* C54 TiSi2 (113) twin boundary with interstitial oxygen, 1.4 solute atoms per nm², with a the shortest axis and c the longest: r2SCAN meta-GGA shortest oxygen-silicon distance 1.76 angstrom, shortest oxygen-titanium distance 1.98 angstrom, net Bader charge of the O solute atom -1.52 e, expansion normal to the boundary relative to the clean boundary 0.11 angstrom
* interstitial O at the 104° (2 -3 5)/(-1 0 -1) asymmetric grain boundary in MnP-type NiSi, site ranked 111 of 156 from the most stable by a learned potential, 0.79 solute atoms per nm²: r2SCAN meta-GGA (remark: may depend on the cell's size) shortest oxygen-silicon distance 1.73 angstrom, net Bader charge of the O solute atom -1.58 e, Voronoi cell volume of the O solute 9.3 Å^3
* Pd2Si (P-62m), O trapped at a vacancy of Pd, the lowest of the inequivalent Pd sites, O next to 2 Si: r2SCAN meta-GGA shortest oxygen-silicon distance 1.71 angstrom, distance from O to the nearest ideal Pd lattice site (vacant) 1.20 angstrom
* interstitial O at the Σ9 (221)[1-10] symmetric tilt grain boundary in fluorite CoSi2, 0.79 solute atoms per nm²: r2SCAN meta-GGA shortest oxygen-silicon distance 1.72 angstrom, net Bader charge of the O solute atom -1.78 e, expansion normal to the boundary relative to the clean boundary 0.06 angstrom